a-InGaZnO (In:Ga:Zn = 10:1:1), O atom (bonded to 4 In; 3.33 Å from the defect) at interstitial H (charge +1; as a hydroxyl; nearest metals In at 2.6 Å, In at 2.7 Å, In at 2.8 Å, Ga at 3.0 Å and In at 3.2 Å); LAK on r2SCAN geometries (remark: such values missed their lab check; a learned potential made the glass; the sign means little, as η is near 1); C_Q (e²qQ/h) of ¹⁷O: 1.76 MHz
glassy InGaZnO₄, O atom (bonded to 2 In, 1 Ga and 1 Zn; 3.65 Å from the defect) at interstitial H (charge -1; as a hydroxyl; nearest metals Zn at 2.4 Å, Ga at 2.5 Å, Ga at 2.5 Å, In at 2.7 Å and Zn at 3.2 Å); DFT (r2SCAN) (remark: such values missed their lab check; a learned potential made the glass; metals trap two of the electrons, and in HSE06 such forms are almost never as stable as charge +1; includes a lasting rearrangement of the glass); C_Q (e²qQ/h) of ¹⁷O: 1.82 MHz; electric-field-gradient (EFG) asymmetry η: 0.26
a-InGaZnO (In:Ga:Zn = 2:1:1), O atom (bonded to 1 Ga and 2 Zn; to 1 In, 1 Ga and 1 Zn without the defect; 2.39 Å from the defect) at an O vacancy (charge +2; the missing O was bonded to 2 In and 2 Zn; nearest metals Zn at 1.8 Å, Zn at 2.1 Å, In at 2.3 Å, In at 2.7 Å and Ga at 3.3 Å); LAK on r2SCAN geometries (remark: such values missed their lab check; a learned potential made the glass; includes a lasting rearrangement of the glass); C_Q (e²qQ/h) of ¹⁷O: -3.94 MHz
a-InGaZnO (In:Ga:Zn = 1:3:2), O atom (bonded to 2 Ga and 1 Zn; 3.30 Å from the defect) at interstitial H (charge -1; as a hydroxyl; nearest metals Ga at 2.4 Å, Ga at 2.4 Å, In at 2.6 Å, In at 2.6 Å and Ga at 3.0 Å); DFT (r2SCAN) (remark: such values missed their lab check; a learned potential made the glass; it may ionize in a larger cell; metals trap two of the electrons, and in HSE06 such forms are almost never as stable as charge +1); C_Q (e²qQ/h) of ¹⁷O: 4.05 MHz; electric-field-gradient (EFG) asymmetry η: 0.84
amorphous oxide of In and Ga in the atomic ratio 1:1, O atom (bonded to 1 In and 2 Ga; 3.19 Å from the defect) at interstitial H (charge -1; as H on metal; nearest metals In at 1.8 Å, Ga at 2.1 Å, In at 2.3 Å, Ga at 3.3 Å and In at 3.4 Å); HSE06 on r2SCAN geometries (remark: such values missed their lab check; a learned potential made the glass; usually not the lowest form at this charge); C_Q (e²qQ/h) of ¹⁷O: 5.40 MHz
a-InGaZnO (In:Ga:Zn = 2:2:1), O atom (bonded to 4 In at 2.12 to 2.26 Å), melt-quench model no. 2, without defects; DFT (r2SCAN) (remark: such values missed their lab check; a learned potential made the glass); C_Q (e²qQ/h) of ¹⁷O: -3.02 MHz; electric-field-gradient (EFG) asymmetry η: 0.57
a-InGaZnO (In:Ga:Zn = 5:1:6), O atom (bonded to 2 In and 1 Ga; 3.06 Å from the defect) at interstitial H (charge +1; as a hydroxyl; nearest metals Zn at 2.2 Å, Zn at 2.5 Å, In at 2.6 Å, In at 2.7 Å and Ga at 2.9 Å); LAK on r2SCAN geometries (remark: such values missed their lab check; a learned potential made the glass); C_Q (e²qQ/h) of ¹⁷O: 4.84 MHz
a-InGaZnO (In:Ga:Zn = 5:1:3), O atom (bonded to 2 In, 1 Ga and 1 Zn; 3.29 Å from the defect) at an O vacancy (charge 0; the missing O was bonded to 2 In, 1 Ga and 1 Zn; nearest metals Ga at 1.7 Å, Zn at 1.7 Å, In at 2.5 Å, In at 3.0 Å and Ga at 3.5 Å); DFT (r2SCAN) (remark: such values missed their lab check; a learned potential made the glass); C_Q (e²qQ/h) of ¹⁷O: -2.95 MHz; electric-field-gradient (EFG) asymmetry η: 0.63
a-InGaZnO (In:Ga:Zn = 4:1:1), O atom (bonded to 4 In at 2.16 to 2.45 Å), melt-quench model no. 3, without defects; DFT (r2SCAN) (remark: such values missed their lab check; a learned potential made the glass); C_Q (e²qQ/h) of ¹⁷O: 1.49 MHz; electric-field-gradient (EFG) asymmetry η: 0.66
amorphous oxide of In and Ga in the atomic ratio 2:1, O atom (bonded to 3 In and 1 Ga at 2.13 to 2.23 Å), melt-quench model no. 2, without defects; DFT (r2SCAN) (remark: such values missed their lab check; a learned potential made the glass); C_Q (e²qQ/h) of ¹⁷O: 2.70 MHz; electric-field-gradient (EFG) asymmetry η: 0.08